Calculated properties

When CoUBa₂O₆ (space group Fm-3m, #225) is calculated with PBEsol+U, the largest local magnetic moment (spin contribution) is 2.501 μB. When Y2PdGa7 (space group P-4m2) is calculated with PBEsol, the mean density of states in a window of roughly ±0.4 eV centred on EF is 0.315 states/eV per atom. When Pt₃Ti₃Sc₂Y (space group Amm2, #38) is calculated with rev-vdW-DF2, the mean density of states in a window of roughly ±0.4 eV centred on EF is 1.007 states/eV per atom. We ran SOGGA on the (100) surface of Y3GeTe2 (space group Immm) (6.3 Å film) and found that its mean density of states in a window of roughly ±0.2 eV centred on EF is 0.775 states/eV per atom. We ran HLE17 on Cl at the F position (Cl_{F}) (site 2 of 3) in CrF₅ (space group C2/c, #15) (1 out of 30) and found that its calculated occupied-unoccupied gap is 0.044 eV. When ordered Ga₀.₆Al₀.₄P₀.₆Sb₀.₄ (space group Imm2, #44) is calculated with PBEsol (remark: without LO-TO splitting), the maximum zone-center phonon frequency (no LO-TO splitting) is 414 cm^-1. When SnTi₃Sc₂Na₂O₁₂ (space group R3, #146) is calculated with MACE-MPA-0 (machine-learned potential), the cell volume per atom is 12 Å³ per atom. When CrSc₂C₂ (space group C2/m, #12) is calculated with HSE06 (remark: doubtful: it includes the strain energy of another functional's geometry), the enthalpy of formation is -0.3 eV per atom.